Computed values

Q: What does transition-state theory on ωB97M(2)//PBE0-D3(BJ) give for the gas-phase reaction Ta(nPr)F4 → TaHF4 + propene (remark: not checked against measurements; the saddle lies below the separated products)?
A: The base-10 logarithm of the high-pressure limiting rate constant (in s⁻¹) at 200 °C is -1.5, the base-10 logarithm of the high-pressure limiting rate constant (in s⁻¹) at 300 °C is 1.0 and the base-10 logarithm of the high-pressure limiting rate constant (in s⁻¹) at 400 °C is 2.8.

Q: What does transition-state theory on PBE0-D3(BJ) give for the gas-phase reaction Zr(NiPr2)(OMe)3 → Zr(NHiPr)(OMe)3 + propene (remark: not checked against measurements)?
A: The base-10 logarithm of the high-pressure limiting rate constant (in s⁻¹) at 200 °C is -17.2, the base-10 logarithm of the high-pressure limiting rate constant (in s⁻¹) at 300 °C is -12.0 and the base-10 logarithm of the high-pressure limiting rate constant (in s⁻¹) at 400 °C is -8.2.

Task: estimate the transition-state theory on PBE0-D3(BJ) result for the gas-phase reaction Ti(NHtBu)4 → Ti(NH2)(NHtBu)3 + Me2C=CH2 (remark: not checked against measurements).
Answer: base-10 logarithm of the high-pressure limiting rate constant (in s⁻¹) at 200 °C -15.5, base-10 logarithm of the high-pressure limiting rate constant (in s⁻¹) at 300 °C -10.5 and base-10 logarithm of the high-pressure limiting rate constant (in s⁻¹) at 400 °C -7.0

Task: estimate the transition-state theory on ωB97M-V//PBE0-D3(BJ) result for the gas-phase reaction Be(NMe2)2 → BeH(NMe2) + MeN=CH2 (remark: not checked against measurements; the saddle lies below the separated products).
Answer: base-10 logarithm of the high-pressure limiting rate constant (in s⁻¹) at 200 °C -5.2, base-10 logarithm of the high-pressure limiting rate constant (in s⁻¹) at 300 °C -1.8 and base-10 logarithm of the high-pressure limiting rate constant (in s⁻¹) at 400 °C 0.5